r2SCAN gives YTiB₄ [P6/mmm] a cell volume per atom of 10 Å3/atom.